Computed values

the gas-phase protolysis Pt(CH3)2(cod) + HCl → Pt(CH3)(cod)Cl + CH4, cod: 1,5-cyclooctadiene; ωB97X-D3(BJ); activation entropy at 298 K and 1 bar (from separated reactants, singlet path) -146.1 J/(mol K); zero-point contribution to the activation enthalpy (from separated reactants, singlet path) 1.9 kJ/mol
the gas-phase addition MoO2F2 + BCl3 → MoO(BCl2O)ClF2; ωB97X-D3(BJ); activation entropy at 298 K and 1 bar (from separated reactants, singlet path) -161.4 J/(mol K); zero-point contribution to the activation enthalpy (from separated reactants, singlet path) 1.3 kJ/mol